First-principles data

We ran DFT-HSE06 on the (10-11) surface of YbHg2 (space group P6/mmm) (10.6 Å film) (remark: doubtful: it includes the strain energy of another functional's geometry) and found that its γ_surf is 0.58 J/m².

We ran DFT-PBEsol on the (001) surface of EuVO4 (space group I41/a) (11.3 Å film) and found that its γ_surf is 0.66 J/m².

We ran DFT-HSE06 on the (0001) Ir3 Ru1 surface (space group P6₃/mmc) (10.9 Å thick layer) (remark: doubtful: it includes the strain energy of another functional's geometry) and found that its γ_surf is 2.67 J/m².

When the (11-20) surface of InAl3N2As2 (space group P3m1) (9.1 Å film) is calculated with vdW-DF3-opt2 (remark: doubtful: it includes the strain energy of another functional's geometry), the γ_surf is 0.48 J/m².

When the (001) Al2 Au1 Mg8 surface (space group Immm) (7.1 Å thick layer) is calculated with rev-vdW-DF2 (remark: doubtful: it includes the strain energy of another functional's geometry), the γ_surf is 0.76 J/m².

We ran DFT-r2SCAN on the (010) Ge4 Hf2 Ti3 surface (space group P2₁/c) (6.8 Å thick layer) and found that its γ_surf is 2.19 J/m².

When the (101̄0) Ir1 Ru1 surface (space group P3̄m1) (7.0 Å thick layer) is calculated with r2SCAN+rVV10 (remark: doubtful: it includes the strain energy of another functional's geometry), the γ_surf is 3.26 J/m².

When the (100) Ag2 Ba1 Se2 Si1 Te2 surface (space group C2) (11.0 Å thick layer) is calculated with DFT-PBEsol, the γ_surf is 0.23 J/m².

When the (110) Al1 Sc2 Y1 surface (space group P4mm) (11.7 Å thick layer) is calculated with DFT-r2SCAN, the γ_surf is 1.14 J/m².

We ran OFR2 on the (100) In1 Pd2 Si1 Sr1 surface (space group P4/nmm) (8.7 Å thick layer) (remark: doubtful: it includes the strain energy of another functional's geometry) and found that its γ_surf is 0.97 J/m².

When the (100) Cu1 O1 P1 Th1 surface (space group P4/nmm) (3.9 Å thick layer) is calculated with DFT-r2SCAN, the γ_surf is 1.34 J/m².

When the (100) surface of Hg2Zn3S5 (space group Imm2) (7.8 Å film) is calculated with Stillinger-Weber (force field), the γ_surf is 0.93 J/m².